Calculated properties

- initially adsorbate-free hexagonal La2O3(0001) bearing 1.7 adsorbed HF per nm², reaction HF(g) → HF(surface, split or whole), A = 1.20 nm² per surface cell: rev-vdW-DF2//r2SCAN+rVV10 (remark: not checked against measurements; a rebuilt layer, which a real surface needn't reach) mean reaction energy (from zero up to this coverage) -1.66 eV, mean reaction energy (from 0.8 per nm² up to this coverage) -1.82 eV
- H interstitial close to the Si(001)/HfSiO4 interface, 0.6 Å into the Si from interface 1, the upper (001) face of Si against HfSiO4, bonded to 1 O at charge +1, bonded to 2 Hf at charge -1, Fermi level at the VBM of Si, against H2 molecules: HISS (remark: one site in one model; not checked against measurements) formation energy (charge 0) 1.65 eV
- the reactant complex of the gas-phase protolysis RhF6 + HN(CH3)2 → Rh(N(CH3)2)F5 + HF, quartet: ωB97X-D3(BJ) H-F distance (bond that the reaction forms) 1.52 Å, H-F Mayer bond order (bond that the reaction forms) 0.18
- substitutional As_Si at the coincidence-site interface of C54-structure TiSi2(001) with TiN(111) terminated by N, substituting for Si 2.8 Å from the interface plane, 1 solute per 1.38 nm², 7:19 surface-cell match, 4.2° rotation, TiN strained -3.1% and -3.6%, a < b < c setting: r2SCAN (remark: not checked against measurements; an idealized interface, with no sites tried inside the TiN) segregation energy from a substitutional site in bulk TiSi2 (negative if bound) -0.24 eV
- the gas-phase dissociative ionization e⁻ + Mo(vtms)(CO)5 → Mo(CO)5 + SiMe3(vinyl)⁺ + 2 e⁻, vtms: vinyltrimethylsilane: B2GP-PLYP-D3(BJ)//ωB97X-D3(BJ) (remark: not checked against measurements) thermochemical threshold energy at 0 K 10.54 eV
- an extra Sn atom in porous organosilicate glass (SiCOH) with two methyl groups to three Si, Fermi level at mid-gap: HSE06 on r2SCAN geometries (remark: not checked against measurements; the glass is a bond-switching model; a higher charge may be more stable; no lower charge was tried) most stable charge state 1 e
- bare GaAs(110) surface, O atom (bonded to H and O) of intact adsorbed H2O2, at a coverage of 0.74/nm²: r2SCAN ΔSCF on r2SCAN+rVV10 geometries (remark: not checked against measurements; at best metastable, as a reacted form is lower) initial-state part of the O 1s shift (relative to O bonded to H and O in gaseous H2O2) 0.75 eV
- F⁻ attack cleaving the Si-O bond of Si(CH2Cl)(CH3)2-OSiH3, a cluster model of a silylated oxide or low-k film, in water, associative attack at 1 molar etchant, with 3 more water molecules included explicitly: ωB97M-V/C-PCM//B3LYP-D4 (remark: this method missed its lab check; the change with temperature is unreliable) log10 of the Eyring rate per bond in s⁻¹ (80 °C, 1 mol/L of etchant) -0.5
- aminated m-HfO2(001) with 3.8 bridging NH2/nm² and 3.8 bridging OH/nm², C atom (in C8H25N4Sn; bonded to 3 H and N; 1.8 Å above the adsorbate-free surface's top heavy atom; one of 2 alike) of reacted Sn(NMe2)4 (turned into C8H25N4Sn (with H from the slab, on Hf and N)), at a coverage of 0.95/nm²: HSE06 ΔSCF on r2SCAN+rVV10 geometries (remark: not checked against measurements; the surface is metastable, as it has a lower form; other products may be lower) core-level C 1s binding-energy shift (relative to C bonded to 3 H and N in gaseous Sn(NMe2)4) -0.50 eV
- zinc-blende InP (F-43m), P on In's site next to P on In's site, charge +1, spin 1/2, about C1 symmetry, nucleus: P with 3 In at 2.55 to 2.56 Å and 1 P at 2.63 Å, with the most spin: r2SCAN on HSE06 geometries (remark: this charge is never the stable one) net spin on the atom (in its Voronoi cell) 0.324 electrons
- amorphous gallium-zinc oxide (5:1 Ga:Zn), O atom (bonded to 3 Ga; 2.85 Å from the defect) at an O vacancy (charge 0; the missing O was bonded to 3 Ga; nearest metals Ga at 1.5 Å, Ga at 1.7 Å, Ga at 2.9 Å, Ga at 3.0 Å and Zn at 3.5 Å): r2SCAN (remark: such values missed their lab check; a learned potential made the glass) quadrupole coupling C_Q of ¹⁷O 5.01 MHz, field-gradient asymmetry η 0.87
- 5L-MoS2, AbA CaC AbA BaB AbA stacked, sites labeled bottom to top, uppercase for anions and lowercase for cations: optB86b-vdW (remark: not checked against measurements; this method probably binds layers somewhat too strongly) interlayer binding energy (per interface) 25.28 meV/Å²
- amorphous indium-zinc oxide (5:1 In:Zn), O atom (neighbours In at 2.11 Å (which has 5 O), In at 2.12 Å (5 O), In at 2.23 Å (6 O), In at 2.27 Å (6 O); 3.8 Å from the defect) at an O vacancy (charge +2; the missing O was bonded to 3 In; nearest metals In at 1.9 Å, In at 2.1 Å, In at 3.0 Å, In at 3.6 Å and In at 3.7 Å): HSE06 on r2SCAN geometries (remark: such values missed their lab check; a learned potential made the glass; includes a lasting rearrangement of the glass) quadrupole coupling C_Q of ¹⁷O 4.13 MHz, field-gradient asymmetry η 0.66
- step CH2C(C)CH* → CH2CC* + CH* on the θ phase of CuAl2, (101) facet, Al/Cu-terminated: rev-vdW-DF2 C-C distance in the transition state (breaking bond) 2.14 Å, magnitude of the transition state's imaginary frequency (rigid slab) 317 cm-1, net Bader charge on the adsorbate in the transition state -3.70 e, zero-point correction to the forward barrier -0.10 eV
- HfSiO4 in non-crystalline form, reaction Si-O + HBr → Si-Br + H-O of one molecule with one Si-O bond, local environment of one typical 1.63 Å bond: 4 O around the attacked Si, 1 Si and 1 Hf around the departing O, with a 137° bond angle at the latter: PBE0-D3(BJ) on r2SCAN+rVV10 geometries (remark: the same calculation in r2SCAN+rVV10 missed its lab check on reaction energies; a learned potential made the glass; other bonds change too; the search is unsure in glasses with a metal; the molecule splits at another bond first) reaction energy (from the free gas and the empty glass, negative if favourable) 0.72 eV
- Ge(100)-(2×1), with one OH and one H on each dimer, and every OH on the same side of the row, C atom (in CHO; bonded to H and O, and to O of the surface) of reacted CO (turned into CHO2 (with OH from the slab, on Ge)), coverage 0.78 per nm²: PBEsol ΔSCF on r2SCAN+rVV10 geometries (remark: other products may be lower; less sure, as electrons probably drifted into a level that the hole pulls down) core-level C 1s binding energy (from the vacuum level of the adsorbate-free surface, calibrated to one measured line) 292.50 eV
- solid Ni(thd)2(phen), molecular crystal, space group P-1, 2 formula units per primitive cell, an ordered model of a disordered crystal: rev-vdW-DF2 density 1.254 g/cm³
- amorphous indium gallium zinc oxide with an atomic ratio of In:Ga:Zn = 1:3:2, O atom (bonded to 2 Ga and 1 Zn; 2.70 Å from the defect) at an O vacancy (charge 0; the missing O was bonded to 1 In and 2 Ga; nearest metals Ga at 1.8 Å, In at 1.8 Å, Ga at 2.8 Å, Ga at 3.3 Å and Zn at 3.3 Å): r2SCAN (remark: such values missed their lab check; a learned potential made the glass) quadrupole coupling C_Q of ¹⁷O 5.60 MHz, field-gradient asymmetry η 0.39
- Nb_Al defect in the topmost plane of the Al-terminated (100) surface of NiAl: rev-vdW-DF2 (remark: this method missed its lab check on pure metals; the clean slab may be magnetic) substitution energy (Nb taken from solid Nb, Al returned to solid Al) 1.31 eV
- bare Si0.5Ge0.5(100), with buckled dimers (p(2×2)), Pt atom (in C8H13Pt; bonded to 3 C, and to Ge of the surface) of reacted Pt(MeCp)Me3 (split into C8H13Pt (on Ge and Si) and CH3 (on Si)), coverage 0.82 per nm²: HSE06 ΔSCF on r2SCAN+rVV10 geometries (remark: not checked against measurements; one random arrangement of the alloy; other products may be lower; less sure, as electrons probably drifted into a level that the hole pulls down; less sure for a transition metal in a compound) core-level Pt 4f7/2 binding-energy shift (relative to Pt bonded to 8 C in gaseous Pt(MeCp)Me3) -1.18 eV
- amorphous indium gallium zinc oxide with an atomic ratio of In:Ga:Zn = 5:1:3, O atom (bonded to 4 In; to 3 In without the defect; 3.59 Å from the defect) at an O vacancy holding one H (charge -1; as H on metal; the missing O was bonded to 3 In and 1 Zn; nearest metals In at 2.0 Å, In at 2.0 Å, Zn at 2.3 Å, In at 2.5 Å and In at 3.7 Å): r2SCAN (remark: not checked against measurements; a learned potential made the glass; it may ionize in a larger cell; metals trap two of the electrons, and in HSE06 such forms are almost never as stable as charge +1; without the cell's charged background, about 0.2 eV higher per unit of positive charge; with the core hole its sign may differ) initial-state O 1s binding-energy shift (relative to its element's mean in the defect-free film) -0.51 eV, initial-state O 1s binding-energy shift (relative to the same atom without the defect) 0.34 eV
- substitutional Zr atom in the top layer of Cu(111): rev-vdW-DF2 (remark: this method missed its lab check on pure metals) substitution energy (Zr taken from solid Zr, Cu returned to solid Cu) 0.23 eV, segregation energy (from the like site 4.1 Å deep, negative if this site is favored) -0.24 eV
- amorphous indium-zinc oxide (1:5 In:Zn), O atom (bonded to 4 Zn; 3.59 Å from the defect) at interstitial H (charge +1; as a hydroxyl; nearest metals Zn at 2.4 Å, Zn at 2.4 Å, Zn at 2.5 Å, Zn at 2.6 Å and Zn at 2.7 Å): LAK on r2SCAN geometries (remark: such values missed their lab check; a learned potential made the glass; includes a lasting rearrangement of the glass; the sign means little, as η is near 1) quadrupole coupling C_Q of ¹⁷O -1.57 MHz
- H2O2 + Cd(OH)(SeH)(H2O)2 → H2O + Cd(OH)(OSeH)(H2O)2 (in water), 1 M undissociated species in pure water, implicit solvent only: ωB97M-V/C-PCM//B3LYP-D4 (remark: checked against only a few measurements) Gibbs energy of reaction at 25 °C -110.9 kJ/mol
- zinc-blende ZnTe, As substituting for Te, -1 charge state, 1 × 10²⁰ defects per cm³, excluding phonon scattering by free carriers: HSE06 (partly with r2SCAN force constants) + T-matrix and Boltzmann transport (remark: the same calculation in r2SCAN missed its lab check on dopants that give free carriers; the defect's scattering is probably a little low) lattice thermal conductivity at 300 K (free paths limited by boundaries to 20 nm) 2.73 W/(m K), lattice thermal conductivity at 300 K (free paths limited by boundaries to 100 nm) 5.73 W/(m K), lattice thermal conductivity at 300 K (free paths limited by boundaries to 1000 nm) 11.3 W/(m K)
- the reaction Ti(CH3)2Cp2(g) + 3/4 N2H4(g) → TiN(s) + 2 CpH(g) + 1/12 N2(g) + 2 CH3(g) + 1/3 NH3(g): optB88-vdW//rev-vdW-DF2 (remark: this method missed its lab check, putting depositions too far uphill) electronic reaction energy 1.12 eV, reaction free energy with each gas at 1 bar (200 °C) -1.25 eV, reaction free energy with each gas at 1 bar (300 °C) -1.66 eV, reaction free energy with each gas at 1 bar (400 °C) -2.07 eV
- ordered Hf0.5Zr0.5O2 (Pc, #7), pair made of Ga substituting for Hf and Al substituting for Zr, polar orthorhombic phase, Hf and Zr in alternate (001) planes, charge -2, atom: Ga with 5 O at 1.90 to 2.13 Å, part of the defect: r2SCAN ΔSCF (remark: such values missed their lab check, which had only other elements) core-level Ga 2p binding-energy shift (relative to Ga on Hf's site at charge -1) -0.08 eV, initial-state part of the Ga 2p shift (relative to Ga on Hf's site at charge -1) -0.09 eV, final-state (screening) part of the Ga 2p shift (relative to Ga on Hf's site at charge -1) 0.01 eV
- Ni2Al3 (P-3m1, #164), bound B–vacancy pair, with the vacancy on the Al site,, most favorable of the nonequivalent Al sites, B surrounded by 6 Ni and 6 Al atoms: r2SCAN+rVV10 on rescaled r2SCAN geometries (remark: not checked against measurements; the lowest interstitial has a host atom off its site, which may take a high barrier to reach; in the undisturbed crystal it would dissolve less, bind to vacancies more strongly and perhaps move faster) binding energy of interstitial B to the vacancy (positive if they attract, without zero-point energy) 2.86 eV, binding energy of interstitial B to the vacancy (positive if they attract, with zero-point energy from r2SCAN) 2.87 eV
- tungstenite (WS2) (P6_3/mmc, #194), H interstitial, net magnetization 0 μB (q = +1), 1 μB (q = 0), metastable geometry for q = +1: DD-r2SCAN (remark: one vibration describes it poorly; from an extrapolated curve; such barriers missed their lab check, and real ones can be far lower) classical capture barrier from the configuration-coordinate curves (electron capture at charge +1) 0.01 eV, Marcus capture barrier (electron capture at charge +1) 0.00 eV, Marcus capture barrier (hole capture at charge 0) 0.02 eV
- elementary step RhCl(CO)2* → Rh(CO)2* + Cl* on NH-covered Rh(211) with 7.5 preadsorbed NH per nm², lateral cell area: 1.07 nm²: harmonic transition-state theory on RPBE//rev-vdW-DF2 (remark: the layer rearranges into a higher form than its reference, and a lower one may exist; may be too fast, as any rise to the separated fragments isn't counted) log10 of the reaction probability per collision from the gas (300 °C, if the layer doesn't block it) 0.0
- bimolecular oxidative-addition reaction between Pt(CH3)2(CO)(g) and GeH4(g) producing PtH(GeH3)(CH3)2(CO)(g): collision-limit rate theory on r2SCAN-D4//ωB97X-D3(BJ) (remark: the same calculation in ωB97M-V missed its lab check on rates; no saddle was found, and the real rate may be far lower; a species has a lower, rearranged form; may be far slower at low pressure; the bond is only partly broken in the product) log10 of an upper bound on the rate constant in cm³ molecule⁻¹ s⁻¹ (100 °C, high-pressure limit) -9.5, log10 of an upper bound on the rate constant in cm³ molecule⁻¹ s⁻¹ (200 °C, high-pressure limit) -9.5, log10 of an upper bound on the rate constant in cm³ molecule⁻¹ s⁻¹ (300 °C, high-pressure limit) -9.4, log10 of an upper bound on the rate constant in cm³ molecule⁻¹ s⁻¹ (400 °C, high-pressure limit) -9.4
- α-quartz SiO2(0001), initially bare and closed by siloxane bridges, with 4.9 HF per nm² added, recoil ejection of SiF2 from the surface, 17.77 eV of recoil energy imparted along the outward normal to the entire SiF2 moiety, attached via 2 Si–O bonds with its Si lying 1.34 Å beneath the topmost atom, 1.44 nm² simulation cell, 0 K, single run: r2SCAN molecular dynamics (remark: may be off, as the trajectory didn't conserve energy well) gain in potential energy (at 7.51 fs) 2.35 eV, gain in potential energy (at 16.42 fs) 5.70 eV, gain in potential energy (at 25.98 fs) 8.49 eV, gain in potential energy (at 42.45 fs) 11.21 eV, gain in potential energy (at 78.45 fs) 13.87 eV, gain in potential energy (at 153.45 fs) 11.81 eV